Simulation summary

clean wurtzite ZnO(10-10), surface Zn atom (bonded to 3 O, and to N of the adsorbate; 0.1 Å above the adsorbate-free surface's top heavy atom; one of 2 alike) beside the adsorbed product of the step N2H4 → NHNH2* + H* (N2H4 dissociates at a bond to H), 0.75 nm⁻² coverage
functional: r²SCAN+rVV10
remark: the product may have lower forms
minimum Zn–O bond length: 1.90 angstrom
max. Zn-O bond distance: 2.01 angstrom
surface–adsorbate Zn–N bond length: 2.05 angstrom